[RPBE] Ga dangling bond back-bonded to three N atoms near the interface of Si₃N₄ on the polar faces of GaN, 0.6 Å into the GaN from interface 1, the Ga face, (0001), of GaN against Si3N4, total charge 0, reaction: Ga• + H2 → Ga-H + H (remark: one path at one site in one model; a route with other bond changes is lower; the released atom ends up bonded, not free; an end point may not be fully relaxed; not checked against measurements): energy of the transition state with respect to the neutral dangling bond plus free H₂ = 1.75 eV